Computed values

Task: estimate the HISS result for V substituting for Te in a sheet of Te2SeO7 (1 in 8).
Answer: calculated width of the largest electronic gap close to E_F 4.118 eV, calculated energy of the lowest unoccupied state relative to the highest occupied state 4.118 eV, net spin magnetization integrated over the cell 1 μB and max. atomic spin moment m_s 0.794 μB

Task: estimate the MS2 result for rhombohedral KFeS3 (#166) (remark: doubtful: it includes the strain energy of another functional's geometry).
Answer: formation energy per atom -0.53 eV per atom